DFT results

NH3 adsorbed on Mo(110) precovered with 1.7 C6H6 per nm², 1.75 nm² cell by optB88-vdW//rev-vdW-DF2 (remark: the same calculation in rev-vdW-DF2 missed its lab check on clean surfaces; the clean surface's cell may differ in width) → change in adsorbate binding energy from the clean surface (positive = weakened, negative = strengthened) 0.26 eV
H2(ads) on O-precovered Ru(0001) with an O areal density of 7.9 × 10^14 cm⁻², slab cell with a surface area of 1.02 nm² by rev-vdW-DF2 (remark: this method missed its lab check on clean surfaces; it may split as it lands) → change in adsorbate binding energy from the clean surface (positive = weakened, negative = strengthened) 0.19 eV
Al(CH3)2 adsorbed on Al-terminated θ-CuAl2(001) precovered with 2.2 acac per nm², 1.83 nm² cell, acac: acetylacetonate by r²SCAN+rVV10//rev-vdW-DF2 (remark: the same calculation in rev-vdW-DF2 missed its lab check on clean surfaces; the surface itself rearranges; the layer has a lower arrangement that the search missed; the clean surface's cell may differ in width) → change in adsorbate binding energy from the clean surface (positive = weakened, negative = strengthened) -0.02 eV
HCO adsorbed on Rh(111) with a precoverage of 4.0 CHC nm⁻², slab cell with a surface area of 1.01 nm² by r²SCAN+rVV10//rev-vdW-DF2 (remark: the same calculation in rev-vdW-DF2 missed its lab check on clean surfaces; the surface itself rearranges; the layer rearranges into a lower form than its reference; an adsorbed state may be short-lived; the slab's lower magnetic state isn't used) → change in adsorbate binding energy from the clean surface (positive = weakened, negative = strengthened) 0.14 eV
NH3(ads) on Ir(111) with an initial acetylacetonate coverage of 3.1 per nm², 1.61 nm² cell, acac: acetylacetonate by RPBE//rev-vdW-DF2 (remark: the same calculation in rev-vdW-DF2 missed its lab check on clean surfaces; the layer rearranges into a higher form than its reference, and a lower one may exist; the layer has a lower arrangement that the search missed; the search may have missed a lower arrangement of the layer; the clean surface's cell may differ in width) → change in adsorbate binding energy from the clean surface (positive = weakened, negative = strengthened) 0.78 eV
atomic H adsorbed on Ni/Si-terminated NiSi(111) precovered with 1.9 (Cp) per nm², 1.54 nm² cell by optB88-vdW//rev-vdW-DF2 (remark: the same calculation in rev-vdW-DF2 missed its lab check on clean surfaces; the clean surface's cell may differ in width) → change in adsorbate binding energy from the clean surface (positive = weakened, negative = strengthened) -0.04 eV